Computed values

Q: What does r²SCAN give for trigonal Mn2ZnO6 in No. 162?
A: The net magnetic moment is 0.4 μB/atom.

Task: estimate the r²SCAN result for the (0 0 1) surface of orthorhombic PuSi (plutonium monosilicide) in No. 62 (11.2 Å thick).
Answer: net magnetic moment 2.9 μB/atom

Task: estimate the r²SCAN result for a (010) thin film of TiRh2 (approximately 8 Å thick, with Co on the outermost Rh sites) (remark: doubtful).
Answer: net magnetic moment 0.4 μB/atom

Task: estimate the LDA result for Eu2O2S in P-3m1.
Answer: net magnetic moment 2.4 μB/atom

Task: estimate the HISS result for the (11-20) hexagonal CoNiCu2 surface in No. 187 (7.4 Å thick) (remark: doubtful: the cells may be in different spin or electronic states, so their differences needn't come from the stated change).
Answer: net magnetic moment 0.7 μB/atom

Task: estimate the PBEsol result for MgMn4ZnSe6 in Amm2.
Answer: net magnetic moment 1.6 μB/atom

Q: What does r²SCAN give for a (010) thin film of Fe2P2O7 (ferrous pyrophosphate) (thickness: approx. 12 Å)?
A: The net magnetic moment is 0.7 μB/atom.

Task: estimate the HISS result for the (11-20) surface of MgSnCoF6 in P312 (5.3 Å film).
Answer: net magnetic moment 0.3 μB/atom

Q: What does WC give for the (1 0 0) tetragonal VGa3 surface in No. 139 (3.7 Å thick)?
A: The net magnetic moment is 0.6 μB/atom.

Task: estimate the r²SCAN result for a (001) film of NdTe (about 10 Å thick, with Mn for the outermost Nd).
Answer: net magnetic moment 2.3 μB/atom

Q: What does r²SCAN give for the (0 0 1) orthorhombic Cs2IrOCl5 surface in No. 63 (4.3 Å thick)?
A: The net magnetic moment is 0.2 μB/atom.

Task: estimate the HSEsol result for Ca3FeO4 in Pm-3m.
Answer: net magnetic moment 0.5 μB/atom